Simulation summary

## IrMnCaGe2 [I-4m2], (100)-oriented surface, 8.0 Å film
DFT-LDA results
work function: 3.72 eV